First-principles data

At the PBE+D3(BJ) level, ordered Sn₀.₅Si₀.₂₅Ge₀.₂₅O₂ (No. 44) (remark: doubtful: the cell and its end members may not have kept one structure) shows an E_mix (ref. SnGeO₄ and SnSiO₄, both I41md) of 3.327 meV/atom.

At the PBEsol level, NiPtSi₂ (No. 31) shows a length of lattice vector a of 3.475 Å, a b of 5.359 Å and a c lattice constant of 5.776 Å.

According to PBE+D3(BJ), ordered Ta₀.₅Nb₀.₅S₀.₅Se₁.₅ (No. 156) (remark: doubtful) has a DOS within ~0.4 eV of EF of 0.666 states/eV per atom.

According to HSEsol, a (001) film of YbTe (about 12 Å thick) has a calculated energy gap of 1.03 eV.